## Im-3m Ra(100) on P63/mmc Lu(10-10)
r2SCAN+rVV10 results
ideal work of separation: 0.970 J m⁻²
minimum distance across the interface d$_{min}$: 3.55 Å
CPD: -1.37 eV

## PtSi(011)/Al(100) interface
r2SCAN+rVV10 results
ideal work of separation: 2.07 J m⁻²
minimum distance across the interface d$_{min}$: 2.39 Å
CPD: 0.701 eV

## BaMoO$_{4}$(101)/PbF$_{2}$(111) interface
r2SCAN+rVV10 results
ideal work of separation: 0.491 J m⁻²
minimum distance across the interface d$_{min}$: 2.50 Å
interfacial dipole shift: -0.960 eV

## Ta$_{2}$Se(001)/CuGaTe$_{2}$(110) interface
r2SCAN+rVV10 results
remark: this method failed a lab check: work of separation
ideal work of separation: 0.264 J m⁻²

## ZnTe(110)/K$_{2}$PtS$_{2}$(011) interface
r2SCAN+rVV10 results
ideal work of separation: 0.282 J m⁻²
minimum distance across the interface d$_{min}$: 2.42 Å
interfacial dipole shift: 1.39 eV

## MgTe$_{2}$(100)/BaS$_{3}$(001) interface
r2SCAN+rVV10 results
ideal work of separation: 0.646 J m⁻²
minimum distance across the interface d$_{min}$: 2.56 Å
interfacial dipole shift: 0.0785 eV

## CaMg$_{2}$Bi$_{2}$(0001)/ZnTe(110) interface
r2SCAN+rVV10 results
ideal work of separation: 0.508 J m⁻²
minimum distance across the interface d$_{min}$: 2.76 Å
interfacial dipole shift: -0.669 eV

## Co$_{2}$FeGa(111)/PtSn$_{2}$(111) interface
r2SCAN+rVV10 results
ideal work of separation: 2.77 J m⁻²
minimum distance across the interface d$_{min}$: 2.49 Å
CPD: -0.191 eV

## TiSe$_{2}$(0001)/RbNdO$_{2}$(0001) interface
r2SCAN+rVV10 results
remark: this method failed a lab check: work of separation
ideal work of separation: 0.491 J m⁻²

## CuGaSe$_{2}$(110)/TlCl(110) interface
r2SCAN+rVV10 results
ideal work of separation: 0.407 J m⁻²
minimum distance across the interface d$_{min}$: 2.36 Å
interfacial dipole shift: 1.19 eV

## V$_{3}$B$_{4}$(110)/δ-NbN(100) interface
r2SCAN+rVV10 results
ideal work of separation: 3.86 J m⁻²
minimum distance across the interface d$_{min}$: 2.10 Å
CPD: 1.69 eV

## AlGaN$_{2}$(010) [wurtzite (10-10)]/GdVO$_{4}$(110) interface
r2SCAN+rVV10 results
ideal work of separation: 1.27 J m⁻²
minimum distance across the interface d$_{min}$: 1.90 Å
interfacial dipole shift: 0.433 eV

## CuSe$_{2}$(101)/SrNbO$_{3}$(010) interface
r2SCAN+rVV10 results
ideal work of separation: 1.84 J m⁻²
minimum distance across the interface d$_{min}$: 3.00 Å
CPD: 2.91 eV

## MgO(100)/AlSb(110) interface
r2SCAN+rVV10 results
ideal work of separation: 0.441 J m⁻²
minimum distance across the interface d$_{min}$: 1.82 Å
interfacial dipole shift: -2.10 eV

## Pm-3n Mo3Ge(100) on Pm-3m Sc3InN(100)
r2SCAN+rVV10 results
ideal work of separation: 2.88 J m⁻²
minimum distance across the interface d$_{min}$: 2.20 Å
CPD: 0.708 eV

## R-3m Bi3Se4(0001) on Fm-3m CaF2(111), fit 2
r2SCAN+rVV10 results
remark: this method failed a lab check: work of separation
ideal work of separation: 0.202 J m⁻²

## Mo$_{2}$C(101)/PtSi(100) interface
r2SCAN+rVV10 results
ideal work of separation: 4.00 J m⁻²
minimum distance across the interface d$_{min}$: 1.99 Å
CPD: -1.05 eV

## Zr(0001)/Y$_{5}$Si$_{3}$(0001) interface
r2SCAN+rVV10 results
ideal work of separation: 2.91 J m⁻²
minimum distance across the interface d$_{min}$: 2.83 Å
CPD: 0.713 eV

## tetragonal HfO$_{2}$(001)/NaYS$_{2}$(10-14) interface
r2SCAN+rVV10 results
ideal work of separation: 0.714 J m⁻²
minimum distance across the interface d$_{min}$: 2.29 Å
interfacial dipole shift: 0.659 eV

## Al(111)/MnBi(10-10) interface, fit 2
r2SCAN+rVV10 results
ideal work of separation: 0.866 J m⁻²
minimum distance across the interface d$_{min}$: 2.67 Å
CPD: -0.206 eV

## Ag(111)/Ta-terminated Ta$_{2}$N(0001) (ε-Fe2N type) interface
r2SCAN+rVV10 results
ideal work of separation: 3.24 J m⁻²
work of adhesion (limited to the metal's work of cohesion): 2.48 J m⁻²
contact angle: 0 deg
equilibrium interfacial distance d$_{0}$: 2.39 Å

## P63/mmc Ru(10-10) on P-3m1 Ag2BaS2(10-11)
r2SCAN+rVV10 results
remark: this method failed a lab check: work of separation
ideal work of separation: 1.81 J m⁻²

## Ir(001)/Hf-terminated SrHfO$_{3}$(010) (orthorhombic perovskite type) interface
r2SCAN+rVV10 results
remark: this method failed a lab check: a work of adhesion's change between two substrates
ideal work of separation: 1.83 J m⁻²
work of adhesion (limited to the metal's work of cohesion): 1.83 J m⁻²
contact angle: 119 deg

## SnO(001)/B$_{6}$O(01-12) interface
r2SCAN+rVV10 results
ideal work of separation: 2.14 J m⁻²
minimum distance across the interface d$_{min}$: 2.18 Å
interfacial dipole shift: -1.02 eV